Computed values

gas-phase dissociative electron attachment e⁻ + GeMe3(dmp) → GeMe3⁻ + dmp, dmp: 3-dimethylaminopropyl
functional: ωB97M-V//ωB97X-D3(BJ)
remark: not checked against measurements
thermodynamic threshold energy at 0 K: 2.12 eV

gas-phase dissociative electron attachment e⁻ + La(NMe2)2(OH) → La(NMe2)(OH) + NMe2⁻
functional: r2SCAN-D4//ωB97X-D3(BJ)
remark: not checked against measurements
thermodynamic threshold energy at 0 K: 2.69 eV

gas-phase dissociative ionization e⁻ + Cu(acac)(NMe3) → Cu(acac) + NMe3⁺ + 2 e⁻, acac: acetylacetonato
functional: B2GP-PLYP-D3(BJ)//ωB97X-D3(BJ)
remark: not checked against measurements
thermodynamic threshold energy at 0 K: 9.09 eV

gas-phase dissociative electron attachment e⁻ + MnCp(CO)2(PF3) → Mn(CO)2(PF3) + Cp⁻
functional: PBE0-D3(BJ)//ωB97X-D3(BJ)
remark: not checked against measurements; the double hybrid and the other functionals disagree
thermodynamic threshold energy at 0 K: 2.77 eV